First-principles data

According to HISS+SOC, Nb3AlC2N2 (P3m1) has a density of states within about 0.2 eV of the Fermi energy of 0.343 states/eV per atom. According to HSE06, TiAgCu4 (No. 216) (+4.5% shear strain between [001] and [110]) has a density of states within about 0.2 eV of the Fermi energy of 0.489 states/eV per atom, an E_strain of 6.103 meV/atom and a shearing stress of 3.282 GPa. At the AM05 level, NbCu2 (No. 71) shows a density of states within about 0.2 eV of the Fermi energy of 0.447 states/eV per atom and an average vF of 4.358 10⁵ m/s. At the LDA level, SrGaN (No. 129) shows a density of states within about 0.2 eV of the Fermi energy of 0.178 states/eV per atom. According to PBEsol, Sc2ZrGaC (P4/mmm) has a density of states within about 0.2 eV of the Fermi energy of 0.393 states/eV per atom, a G_Hill of 94.69 GPa, a Young's modulus (Voigt–Reuss–Hill average) of 225.4 GPa, a single-crystal elastic constant C11 of 265.8 GPa, a single-crystal elastic constant C12 of 40.07 GPa and a single-crystal elastic constant C13 of 42.42 GPa. At the HSE12s level, niobium monoxide (No. 221) shows a density of states within about 0.2 eV of the Fermi energy of 0.215 states/eV per atom. At the r2SCAN level, WCo2Ni (No. 123) (remark: doubtful: the average over energy may be far from the value at the Fermi level itself, and can even change the other way) shows a density of states within about 0.2 eV of the Fermi energy of 0.501 states/eV per atom. At the r²SCAN+SOC level, Nb5Ru (No. 65) shows a density of states within about 0.2 eV of the Fermi energy of 0.734 states/eV per atom. According to rSCAN, CoGaSn (No. 216) has a density of states within about 0.2 eV of the Fermi energy of 0.631 states/eV per atom and an average vF of 6.383 10⁵ m/s. At the HSE03 level, LaPtAs (I41md) shows a density of states within about 0.2 eV of the Fermi energy of 0.368 states/eV per atom, a G_Hill of 43.68 GPa, a Young's modulus (Voigt–Reuss–Hill average) of 116.2 GPa, a single-crystal elastic constant C11 of 171.0 GPa, a single-crystal elastic constant C12 of 76.39 GPa and a single-crystal elastic constant C13 of 81.03 GPa. According to r²SCAN-L, V6Ge2P (No. 189) has a density of states within about 0.2 eV of the Fermi energy of 1.047 states/eV per atom. According to r²SCAN+SOC, Ga2AlBSb4 (No. 156) has a density of states within about 0.2 eV of the Fermi energy of 0.029 states/eV per atom. At the BEEF-vdW level, IrPtSi2 (No. 26) shows a density of states within about 0.2 eV of the Fermi energy of 0.158 states/eV per atom. According to HISS, Cu3Ga (No. 225) has a density of states within about 0.2 eV of the Fermi energy of 0.206 states/eV per atom and an average vF of 15.30 10⁵ m/s. According to LDA, ZrV2 (No. 139) has a density of states within about 0.2 eV of the Fermi energy of 1.283 states/eV per atom and an average vF of 2.694 10⁵ m/s. At the r2SCAN level, RuCuGaAl (No. 216) shows a density of states within about 0.2 eV of the Fermi energy of 0.414 states/eV per atom, an average vF of 6.820 10⁵ m/s, a directionally averaged bare plasma frequency of 6.558 eV and a direction-averaged ρλ of 8.843 10⁻¹⁶ Ω m². At the rVV10 level, Bi2Te5 (No. 12) shows a density of states within about 0.2 eV of the Fermi energy of 0.218 states/eV per atom. At the mBEEF level, MoPtSe4 (No. 187) shows a density of states within about 0.2 eV of the Fermi energy of 0.508 states/eV per atom. According to r2SCAN, Ca2ZnCd3Ga2Al2 (No. 5) (+2.25% shear strain between [001] and [010]) has a density of states within about 0.2 eV of the Fermi energy of 0.315 states/eV per atom, an E_strain of 0.957 meV/atom and a shearing stress of 0.691 GPa. At the HSE06+D3(BJ) level, WTiMoS6 (No. 156) shows a density of states within about 0.2 eV of the Fermi energy of 0.113 states/eV per atom. According to HISS, CaAuAl (No. 189) (on the lattice of CaCuAl) has a density of states within about 0.2 eV of the Fermi energy of 0.426 states/eV per atom. According to r2SCAN, orthorhombic platinum monogermanide (+1.5% biaxial strain in the (001) plane) has a density of states within about 0.2 eV of the Fermi energy of 0.227 states/eV per atom, an E_strain of 5.120 meV/atom and an average in-plane stress (tensile positive) of 3.377 GPa. According to HSE06, LiRh2Ga (No. 225) has a density of states within about 0.2 eV of the Fermi energy of 0.376 states/eV per atom and an average vF of 9.138 10⁵ m/s. According to PBEsol, WRuNi2 (No. 123) has a density of states within about 0.2 eV of the Fermi energy of 0.698 states/eV per atom, an average vF of 2.825 10⁵ m/s, a G_Hill of 139.1 GPa, a Young's modulus (Voigt–Reuss–Hill average) of 360.2 GPa, a single-crystal elastic constant C11 of 433.4 GPa and a single-crystal elastic constant C12 of 264.0 GPa.